Computed values

Formula & System & Functional & Remark & Result \\
\hline
ZnO with 41.7% cation-site Cd doping in the layered-hexagonal (h-BN-type) phase, layers held planar & stress-free, one quasi-random Zn28Cd20O48 cell & PBEsol & not checked against measurements & unit-cell edge length a 3.583 Å; c-axis length 4.629 Å \\
Ni in place of one Al atom in the top plane of the Al/Ni-terminated NiAl(110) surface & - & rev-vdW-DF2 & this method missed its lab check on pure metals & substitutional formation energy referenced to ferromagnetic solid Ni and to solid Al 1.55 eV; ΔE$_{seg}$ (this site minus the equivalent site at 4.2 Å depth) 0.47 eV \\
reaction Ir(NH$_3$)(g) + e⁻ → Ir⁻(g) + NH$_3$⁺(g) + e⁻ & - & ωB97M-V//ωB97X-D3(BJ) & not checked against measurements & thermochemical threshold E$_{th}$(0 K) 9.71 eV \\
free pair of neutral strontium and tantalum atoms & lowest electronic state found, relative to the separate atoms & scalar-relativistic MP2 & not checked against measurements & V(r = 0.6 Å) 1691.8 eV; V(r = 0.7 Å) 956.6 eV; V(r = 0.8 Å) 574.5 eV; V(r = 0.9 Å) 355.5 eV; V(r = 1 Å) 223.6 eV \\